First-principles data

(100)-oriented anatase TiO₂/ZrO₂ superlattice, (m, n) = (3, 1) cation layers, stress σ = 0, space group P21/m
functional: r²SCAN+rVV10
remark: not checked against measurements
mean bond distance around Ti: 1.955 Å
minimum Ti bond distance d_min: 1.868 Å
effective coordination number (ECoN) of Ti: 5.8
maximum displacement of titanium atoms from their ideal sites: 0.09 Å
mean bond distance around Zr: 2.054 Å
minimum Zr bond distance d_min: 2.010 Å

the reaction Ti(CH3)Cl3* + SiI3* → Ti(CH3)Cl2* + SiClI3* on Si-terminated C49-TiSi2(021) (axes a < c < b)
functional: optB88-vdW//rev-vdW-DF2
remark: this method puts whole depositions too far uphill; an adsorbed state has a lower form, perhaps behind a barrier; the surface itself rearranges; an adsorbate has partly split
Δ_rE for separately adsorbed species: 0.20 eV

Zr substituting for Rh at the Σ5 (310)[001] symmetric tilt grain boundary in RhAl with the CsCl structure, 1 solute atom per 0.84 nm²
functional: RPBE
remark: not checked against measurements
minimum segregation energy over all sites, relative to a substitutional site in bulk RhAl (negative if bound): -2.36 eV

Ge-substituted GaSb (F-43m, 1.56% Ge occupancy on the Sb site, 2.7×10²⁰ cm⁻³), non-SOC calculation, ordered array of charge-neutral dopants, undoped r2SCAN+rVV10 cell parameters
functional: TASK on r²SCAN geometries
remark: the same calculation in HSE06 missed its lab check
doping-induced increase in optical bandgap: 0.293 eV
optical m* for p-type carriers: 0.294 m_e
ħω_p: 1.13 eV

gas-phase dissociation MoCpBr2 → MoBr2 + Cp
functional: CCSD(T)//ωB97X-D3(BJ)
remark: not checked against measurements
bond dissociation energy at 0 K: 4.03 eV

magnesium zinc selenide (MgZn₇Se₈) [F4̄3m], Zr substitutional on Zn, ordered alloy, 4b site with 4 Se nearest neighbors at an average distance of 2.47 Å, under the growth conditions most favorable for the defect, Δμ_Zr = -1.49 eV and Δμ_Zn = -0.04 eV relative to the elemental phases
functional: r²SCAN with HSE06 band edges
remark: not checked against measurements
defect formation energy at the valence band maximum (q = +2): -1.20 eV
defect formation energy at the valence band maximum (q = +1): 0.23 eV
defect formation energy at the valence band maximum (q = 0): 2.43 eV
formation energy for E_F in the middle of the band gap: 1.29 eV

gas-phase reactant complex of MoOF₄ + (CH₃)₂NNH₂ -> MoO(CH₃N(CH₃)NH)F₃ + HF (protolysis), singlet spin state
functional: ωB97X-D3(BJ)
entropy minus the summed entropies of the isolated reactants, all at 1 bar and 298 K: -174.6 J/(mol K)
q_Hirshfeld (first reactant fragment): -0.14 e

Si(100)-(2×1), with one NH2 and one H on each dimer, and every NH2 on the same side of the row, F atom (bonded to Si of the surface; one of 2 alike) of reacted XeF2 (split into Xe (with no bond to the surface) and 2 × F (on Si)), coverage 0.85 per nm²
functional: PBEsol ΔSCF on r²SCAN+rVV10 geometries
remark: not checked against measurements; other products may be lower
F 1s binding energy minus that of F bonded to Xe in gaseous XeF₂: -1.65 eV